Calculated properties

* MoSi$_2$ (I4/mmm), free-standing 0.59 nm thick (101) film, 6 atomic layers, Si termination top and bottom, bulk-truncated d$_{12}$(Si–Mo) = 0.99 Å, ordered N adatoms (7.4 nm⁻²) on the top face only, 300 K, I ∥ [1$\bar{1}$$\bar{1}$]: PBEsol on rescaled r2SCAN geometries (remark: not checked against measurements; partly reconstructed from the ideal cut; functionals differ widely on its moments) G$_{ball}$/W 3.47 G₀/nm, ballistic conductance per unit cross-sectional area 0.455 ×10¹⁵ S/m², per-area ballistic conductance ratio (G/A)/(G/A)_bulk 2.92, (σ/τ)/(σ/τ)_bulk at equal constant τ 1.49, fraction of the adsorbate-free film's ballistic conductance along the same lattice direction 0.767
* B diffusion along the Σ5 (001) twist grain boundary in fcc Ir: RPBE (remark: the same calculation in r2SCAN missed its lab check) ΔE$_{sub}$ of B relative to the most stable B state there 0.83 eV, ΔE(B_i) relative to the most stable B state there 0.00 eV
* NiCl/NiAl(110) adsorption system (Al/Ni-terminated, 7.5 CH$_3$/nm² preadsorbed), slab area 0.94 × 10⁻¹⁴ cm² per cell: rev-vdW-DF2 (remark: this method missed its lab check on clean surfaces; the layer rearranges into a lower form than its reference; an adsorbed state may be short-lived) formation energy (reference species: Ni(s), HCl(g), H$_2$(g)) -0.53 eV, ΔΔE_ads vs. clean surface (positive = weaker binding) -0.05 eV
* additional H atom in a-Ru$_{72}$B$_{28}$, mean across supercells, equilibrium occupancy θ = 0.5 at the most stable site, ideal H$_2$ gas: RPBE on rescaled r2SCAN geometries (remark: the same calculation in r2SCAN missed its lab check on diffusion barriers; a learned potential made the glass) common logarithm of the gas pressure p (bar) at 25 °C 11.1, common logarithm of the gas pressure p (bar) at 100 °C 10.2, common logarithm of the gas pressure p (bar) at 400 °C 8.5
* CH$_4$ on α-cristobalite SiO$_2$ (101) with 4.9 OCH$_3$ per square nanometre, intact molecule, surface coverage 0.61 nm^-2: rev-vdW-DF2//r2SCAN+rVV10 (remark: not checked against measurements) E$_{ad}$ (negative values indicate attraction to the surface) -0.11 eV
* gaseous SiH2ClSiHI2: ωB97X-D3(BJ) electric dipole moment 0.86 D
* amorphous multicomponent oxide with In, Ga and Zn cations in a mole ratio of 1:3:6, Zn atom (bonded to 4 O at 1.95 to 2.02 Å), quenched, defect-free, sample ID 5: r²SCAN (remark: such values missed their lab check; a learned potential made the glass) zinc-67 quadrupolar coupling C_Q 19.6 MHz, electric field gradient asymmetry parameter 0.63
* HF-induced splitting of ZrF$_3$-OZr(OH)$_3$ (ZrO$_2$ model cluster) at its Zr–O bond with H$_3$O⁺ as co-reactant under aqueous conditions, with 3 extra waters treated explicitly, 1 mol L⁻¹ preassembled etchant, metal first coordinates the incoming group: ωB97M-V/C-PCM//B3LYP-D4 (remark: this method missed its lab check; the change with temperature is unreliable; the metal has fewer neighbors than in many solids, so may react far more easily than its film; the metal may hold too few waters; ωB97M-V's barriers on metals are below measured ones; forms with a further bridge, which can be much lower, were left out) log10 of the Eyring rate constant per bond (s⁻¹) at 80 °C and 1 M preassociated etchant 8.0
* HfSiO4 (I41/amd), Si on Hf's site next to Y on Hf's site, charge -1, atom: Si with 5 O at 1.72 to 1.98 Å and 1 Si at 2.59 Å, part of the defect: PBEsol ΔSCF on r2SCAN geometries (remark: such values missed their lab check; the frozen core may make Si's shifts 10 to 20% too large) Si 2p core-electron binding energy shift (ΔCEBE) relative to the pristine lattice 1.99 eV
* ZrHfO$_4$ (Pc), Pt-for-Hf substitution, polar orthorhombic phase, Hf and Zr in alternate (001) planes, charge +1, spin 1/2, about C1 symmetry, nucleus: O with 1 Pt at 1.92 Å, 1 Zr at 2.38 Å and 1 Hf at 2.43 Å, with the most spin: HSE integrated p spin density inside the atomic PAW sphere 0.505 electrons
* copper at the coincidence-lattice interface between the (111) face of Rh and the (001) face of TiN, solute coverage 1 atom per 1.00 nm², 16:11 coincidence cell, 4.3° rotation, TiN strained 2.4% and -0.8%: RPBE (remark: not checked against measurements; an idealized interface, with no sites tried inside the TiN) minimum segregation energy over all sites, relative to a substitutional site in bulk Rh (negative if bound) -0.22 eV
* amorphous SiO$_2$ (OH/Si = 1/6, modeled as Si$_{36}$O$_{75}$H$_6$), reaction Si-O + H2S → Si-SH + H-O of one molecule with one Si-O bond, a single 1.61 Å bond, picked for its low product energy, between the attacked Si (bound to 4 O) and the leaving O (bound to 2 Si, bond angle 141°): rev-vdW-DF2 on r2SCAN+rVV10 geometries (remark: not checked against measurements; the glass is a bond-switching model) reactant complex energy with respect to the isolated molecule and the empty glass -0.21 eV
* rutile TiO$_2$ (P4$_2$/mnm), pair made of a Mg-for-Ti substitution and a Mg-for-Ti substitution, spin-1/2 center with charge -1 and roughly C1 symmetry: DD-PBE0 on HSE06 geometries (remark: this charge is never the stable one) summed spin population Σρ(Mg) 0.01 electrons, summed spin population Σρ(O) 1.01 electrons, summed spin population Σρ(Ti) -0.02 electrons
* monoclinic HfO$_2$, Pb-for-Hf substitution, charge -1, spin 1/2, about C1 symmetry, nucleus: O with 3 Hf at 2.08 to 2.21 Å and 1 Pb at 2.40 Å, 2.4 Å from the atom with the most spin: PBEsol on HSE06 geometries (remark: this charge is never the stable one) isotropic ¹⁷O hyperfine constant A$_{iso}$ -34.7 MHz, axial component of the ¹⁷O hyperfine tensor, (A∥ − A$_{iso}$)/2 -7.96 MHz, C$_Q$(¹⁷O) -1.32 MHz, net unpaired spin inside the atomic Voronoi polyhedron 0.060 electrons
* 4H-SiC (P63mc), N on C's site next to Ti on Si's site, 4H polytype, charge 0, spin 1/2, on the hexagonal site of C and the quasi-cubic site of Si, about Cs symmetry, nucleus: Si with 4 C at 1.85 to 1.91 Å, 3.22 Å from the atom with the most spin, mean of 2 alike: HSE (remark: the isotropic part lacks core polarization) A$_{iso}$(²⁹Si) -11.4 MHz, anisotropic ²⁹Si hyperfine constant b (A∥ = a + 2b) -0.63 MHz
* a-GaZnO (Ga:Zn = 2:1), O atom (bonded to 2 Ga and 2 Zn at 1.85 to 2.23 Å), quenched, defect-free, sample ID 3: r²SCAN (remark: such values missed their lab check; a learned potential made the glass) ¹⁷O quadrupole coupling C_Q (eQV_zz/h) -3.97 MHz, electric field gradient asymmetry parameter 0.40
* an As vacancy near the interface of pseudomorphic In0.5Ga0.5As on InP(001), 3.7 Å into the In0.5Ga0.5As from interface 1, at a site bonded to 2 Ga + 2 In: HSE (remark: one site in one model; one charge is only metastable; the defect moves or rebonds away from this site; not converged with the cell's size; this method missed its lab check) energy of the -2/-3 transition level relative to the valence-band edge of InP 1.41 eV, energy from the -2/-3 defect transition level up to the InP CBM -0.08 eV
* Si2N2O (Cmc21), P on Si's site next to P on Si's site, charge +1, spin 1/2, about C1 symmetry, nucleus: P with 3 N at 1.66 to 1.67 Å, part of the defect and with the most spin: HSE (remark: this charge is never the stable one; the isotropic part lacks core polarization) isotropic hfcc a(³¹P) 3493 MHz, anisotropic part of the ³¹P hyperfine tensor, (A∥ − a$_{iso}$)/2 178 MHz
* gaseous Zr(OH), name: hydroxozirconium: binary-encounter-Bethe (BEB) theory on G0W0 levels//ωB97X-D3(BJ) (remark: not checked against measurements) Maxwell-averaged electron ionisation rate coefficient ⟨σv⟩ at T$_e$ = 2 eV 3.1e-15 m³/s, Maxwell-averaged electron ionisation rate coefficient ⟨σv⟩ at T$_e$ = 3 eV 1.2e-14 m³/s, Maxwell-averaged electron ionisation rate coefficient ⟨σv⟩ at T$_e$ = 5 eV 3.9e-14 m³/s, Maxwell-averaged electron ionisation rate coefficient ⟨σv⟩ at T$_e$ = 10 eV 1.1e-13 m³/s
* the gas-phase ligand exchange WH2F4 + AlH3 → WH3F3 + AlH2F: transition-state theory with Eckart tunneling on ωB97M-V//ωB97X-D3(BJ) (remark: not checked against measurements; in ωB97M-V at 300 °C it's limited by collisions, so only an upper bound; part of the path wasn't followed, so the barrier may be higher; overstated, as the saddle lies below the reactants; the pair may be trapped as a complex) log10 of the per-collision reaction probability at 100 °C in the high-pressure limit 0.0, log10 of the per-collision reaction probability at 200 °C in the high-pressure limit 0.0, log10 of the per-collision reaction probability at 300 °C in the high-pressure limit -0.1, log10 of the per-collision reaction probability at 400 °C in the high-pressure limit -0.5
* near-interface Si dangling bond (three N neighbours) with an extra F, Si$_3$N$_4$ on polar-face GaN, Si$_3$N$_4$/GaN interface #2 (N-polar, (000$\bar{1}$)), 5.1 Å on the amorphous Si$_3$N$_4$ side: r²SCAN (remark: one site in one model; shallow levels aren't counted; a lower structure may be missing) q (E$_{VBM}$ ≤ E$_F$ ≤ E$_{CBM}$, GaN) 0.00 e
* Si$_{0.5}$Ge$_{0.5}$(100)-p(2×2) (clean, asymmetric-dimer model), Al atom (in C4H10AlO; bonded to O and C, and to Ge of the surface) of reacted AlMe2(OiPr) (split into C4H10AlO (on Ge and Si) and CH3 (on Si)), surface coverage 0.82 nm⁻²: HSE06 ΔSCF on r2SCAN+rVV10 geometries (remark: not checked against measurements; one random arrangement of the alloy; other products may be lower) Al 2p3/2 BE shift from Al coordinated to O and 2 C in dimethylaluminum isopropoxide (DMAI) vapor -0.31 eV
* interstitial Co in amorphous Zr$_2$Al$_2$O$_7$, charge state 0, ground-state site in each structural model, averaged over models: HSE06 on r2SCAN geometries (remark: not checked against measurements; a learned potential made the glass; charge or spin leaves the guest in some cells) insertion energy relative to an isolated Co atom -1.25 eV
* CoCl(ads) on (Co,Si)-terminated CoSi(100) with I preadsorbed at 5.1 nm⁻², slab area 1.17 × 10⁻¹⁴ cm² per cell: rev-vdW-DF2 (remark: this method missed its lab check on clean surfaces; the search may have missed a lower arrangement of the layer) formation energy (reference species: Co(s), HCl(g), H$_2$(g)) -0.40 eV, ΔΔE_ads vs. clean surface (positive = weaker binding) 0.44 eV